Ag3IrF7 [Cm] by DFT-r2SCAN → Ir magnetic moment 0.47 μ_B
palladium germanide (Pd$_{3}$Ge) [Cmcm, orthorhombic] by DFT-r2SCAN → distance between the nearest palladium and germanium atoms 2.51 Å
Ag$_{3}$RbSeS [C2/m, monoclinic] by DFT-r2SCAN → valence-band separation E$_{v1}$ − E$_{v2}$ 0.05 eV
PrRbSiTe$_{4}$ [P2$_{1}$/m, monoclinic] by r2SCAN+rVV10 → volume 36.3 A^3/atom
N$_{2}$S$_{4}$O$_{2}$ [P-1, triclinic] by r2SCAN+rVV10 → nitrogen 2p occupation number per atom 3.4, occupied N 2p band center relative to the valence band maximum -3.78 eV, sulfur 3p occupation number per atom 3.0, occupied S 3p band center relative to the valence band maximum -4.03 eV, oxygen 2p occupation number per atom 4.7, occupied O 2p band center relative to the valence band maximum -3.66 eV
scandium hafnium arsenide (Sc$_{2}$HfAs$_{3}$) [I4/mmm, tetragonal] by DFT-r2SCAN → E$_{f}$ -1.45 eV atom⁻¹
intermetallic CaZrPd$_{2}$ [P4/mmm, tetragonal] by DFT-r2SCAN → elastic constant C$_{11}$ 139 GPa, elastic constant C$_{12}$ 73.0 GPa, elastic constant C$_{13}$ 50.0 GPa, elastic constant C$_{33}$ 129 GPa, elastic constant C$_{44}$ 25.2 GPa, elastic constant C$_{66}$ 40.9 GPa
HfTeS$_{4}$ [P2/m, monoclinic] by r2SCAN+rVV10 → average Hf Bader charge 2.23 e, average Te Bader charge 1.31 e, average S Bader charge -0.88 e
Cu2HfIn [P63/mmc] by DFT-r2SCAN → reflectance at 450 nm 47 %, reflectance at 550 nm 54 %, reflectance at 633 nm 53 %, reflectance at 650 nm 52 %
palladium bismuth phosphide (Pd$_{3}$Bi$_{2}$P) [Cmcm, orthorhombic] by DFT-r2SCAN → energy width ΔE of the hyperbolic window 0.00 eV, average interband ε₂ between 800 and 2500 nm 45
thallium silver manganese chloride (Tl$_{3}$AgMn$_{2}$Cl$_{8}$) [P-3m1, trigonal] by r2SCAN+U+rVV10 → energy separation to the next valence band of the same spin 0.18 eV
cesium lead yttrium chloride (CsPbYCl$_{6}$) [P312, trigonal] by r2SCAN+rVV10 → average electron effective mass 3.30 m_e